Computed values

crystal, symmetry, system, method, remark, formation energy [eV]
ordered Zr0.5Ti0.5Si0.5Ge0.5, "Pm, #6", "neutral interstitial C atom (C_i), 32-atom cell, from the pure elements", DFT-PBEsol, -, 1.67
L11 CuPt, "R-3m, #166", "neutral vacancy on the Pt sublattice (VPt), 32-atom cell, Pt-rich", DFT-PBE, -, 1.79
GeSb2SeTe3, -, "neutral Sb vacancy (next to 3 Se and 3 Te) in a sheet, 28-atom cell, from the pure elements", MACE-MPA-0 (machine-learned potential), -, 0.60
TiSb2, I4/mcm, "neutral Ti interstitial, 24-atom cell, Ti-rich", DFT-r2SCAN, -, 2.88
RuSc, "R-3m, #166", "neutral Sc antisite on the Ru site (ScRu), under +2% of biaxial strain in the (111) plane, 32-atom cell, Sc-rich", DFT-r2SCAN, doubtful: it includes the strain energy of another functional's geometry, -0.40
CaB3C3, "R3m, #160", "neutral vacancy on the B sublattice (VB), 28-atom cell, from the pure elements", DFT-r2SCAN, -, 1.28
In2SiS, "R3m, #160", "neutral In antisite on the Si site (InSi), 28-atom cell, from the pure elements", DFT-r2SCAN, doubtful: it includes the strain energy of another functional's geometry, 0.81
Al2PdAg, "Fm-3m, #225", "neutral vacancy on the Al sublattice (VAl), 32-atom cell, from the pure elements", DFT-PBE, doubtful, 0.46
ordered Al0.5Ga0.5F3, "P4/mmm, #123", "neutral Al self-interstitial (Al_i), 32-atom cell, from the pure elements", MACE-MPA-0 (machine-learned potential), -, 3.60
GaIn5P6, "P-4m2, #115", "neutral vacancy on the In sublattice (VIn) (site 3 of 3), 24-atom cell, from the pure elements", MACE-MPA-0 (machine-learned potential), -, 3.45
antiperovskite Sc3AlC, Pm-3m, "neutral C vacancy, 40-atom cell, from the pure elements", SevenNet-0 (machine-learned potential), -, 2.11
MoN, "P63/mmc, #194", "neutral vacancy on the Mo sublattice (VMo) (site 1 of 2), under -0.8% of biaxial strain in the (0001) plane, 32-atom cell, Mo-rich", DFT-PBEsol, -, 1.44